Simulation summary

[r2SCAN meta-GGA] amorphous oxide with a metal composition of In:Ga:Zn = 1:2:1, O atom (bonded to 3 In and 1 Zn; 2.92 Å from the defect) at an O vacancy with one H 3.9 Å away (charge -1; as H on metal; the missing O was bonded to 1 In, 2 Ga and 1 Zn; the metals nearest to the vacant site are Ga at 1.8 Å, In at 2.0 Å, In at 2.2 Å, Zn at 2.5 Å and In at 3.2 Å) (remark: not checked against measurements; a learned potential made the glass; the structure isn't a minimum in HSE06; metals trap two of the electrons, and in HSE06 such forms are almost never as stable as charge +1; without the cell's charged background, about 0.2 eV higher per unit of positive charge; with the core hole its sign may differ): initial-state contribution to the O 1s binding energy shift from the average over O atoms in the defect-free film = -0.72 eV, initial-state O 1s core-level binding energy shift relative to the same atom in the defect-free structure = -0.38 eV
[r2SCAN meta-GGA] amorphous Ga-Zn oxide (Ga:Zn = 2:1), O atom (bonded to 2 Ga and 1 Zn; 3.71 Å from the defect) at interstitial H (charge -1; as a hydroxyl; nearest metals Zn at 2.3 Å, Ga at 2.5 Å, Ga at 3.1 Å, Zn at 3.4 Å and Ga at 3.4 Å) (remark: not checked against measurements; a learned potential made the glass; metals trap two of the electrons; without the cell's charged background, about 0.2 eV higher per unit of positive charge; with the core hole its sign may differ): initial-state contribution to the O 1s binding energy shift from the average over O atoms in the defect-free film = 0.18 eV, initial-state O 1s core-level binding energy shift relative to the same atom in the defect-free structure = 0.00 eV
[r2SCAN meta-GGA] amorphous oxide with a metal composition of In:Ga:Zn = 1:4:1, O atom (bonded to 1 In and 2 Ga; 3.84 Å from the defect) at interstitial H (charge -1; as H on metal; nearest metals In at 1.8 Å, Ga at 2.2 Å, Ga at 2.5 Å, Ga at 2.7 Å and In at 2.8 Å) (remark: not checked against measurements; a learned potential made the glass; usually not the lowest form at this charge; includes a lasting rearrangement of the glass; without the cell's charged background, about 0.2 eV higher per unit of positive charge; with the core hole its sign may differ): initial-state contribution to the O 1s binding energy shift from the average over O atoms in the defect-free film = -0.21 eV, initial-state O 1s core-level binding energy shift relative to the same atom in the defect-free structure = 0.00 eV
[r2SCAN meta-GGA] amorphous In-Zn-O with In:Zn = 2:1, O atom (bonded to 4 In; 3.95 Å from the defect) at an O vacancy (charge 0; the missing O was bonded to 2 In and 1 Zn; nearest metals In at 1.5 Å, In at 1.9 Å, Zn at 2.1 Å, Zn at 3.6 Å and In at 3.6 Å) (remark: not checked against measurements; a learned potential made the glass; includes a lasting rearrangement of the glass; with the core hole its sign may differ): initial-state contribution to the O 1s binding energy shift from the average over O atoms in the defect-free film = 0.42 eV, initial-state O 1s core-level binding energy shift relative to the same atom in the defect-free structure = 0.02 eV